Simulation summary

| Formula | Symmetry | Method | Strontium phonon band centre [cm-1] | Vanadium phonon band centre [cm-1] | Oxygen phonon band centre [cm-1] |
|---|---|---|---|---|---|
| monoclinic Sr2V2O7 | C2/m | r2SCAN | 132 | 418 | 415 |